DFT results

We ran r2SCAN+U on LiBaMnO3 (Cmcm) and found that its volume per atom is 12.8 Å3/atom.